Computed values

| crystal | symmetry | system | theory | remark | result |
|---|---|---|---|---|---|
| NbSn2Se2S4 | C2/m | - | r2SCAN+D3(BJ)-ATM | - | average volume per atom 23.7 Å^3/atom |
| Pb2CdO2Cl2 | C2/m | - | r2SCAN+rVV10 | - | hole eff. mass (directional harmonic avg.) 1.408 m_e |
| PbHfO3 | R3m | point defect Vac_Pb⁰, 35-atom supercell, elemental reference states | DFT (r2SCAN) | - | E_f 5.21 eV |
| CrSbS3 (001) | Pnma | 12.5 Å thick | DFT (r2SCAN) | - | specific surface energy 0.15 J/m2 |
| CuNb2Se6 | C2/m | - | r2SCAN+D3(BJ)-ATM | - | E_f -0.70 eV per atom |
| Zr2VCN2 | Imm2 | - | AM05 | - | density of states N(E) averaged over approximately EF ± 0.2 eV 0.488 states/eV per atom |
| Ta5Sn | Cmmm | - | r2SCAN+SOC | - | average volume per atom 18.4 Å^3/atom |
| CaPtZn3 | Cmcm | - | PET-OMAD-S (machine-learned potential) | - | E_f -0.45 eV per atom |
| LuHf2In5 | Cmmm | - | hybrid DFT (HSE06) | - | average volume per atom 22.7 Å^3/atom |
| GaAl6Sb7 | R3m | point defect Vac_Sb⁰ (site 2 of 7), 42-atom supercell, elemental reference states | hybrid DFT (HSE06) | doubtful: it includes the strain energy of another functional's geometry | E_f 4.08 eV |
| Ta3MoSi2 | Fmm2 | (110) surface, 4.3 Å film | PBEsol+DMFT | - | calculated band gap 0.00 eV |
| Mg3Ir2RhGa3 (10-10) | P-62m | 6.3 Å thick | DFT (PBEsol) | - | calculated band gap 0.00 eV |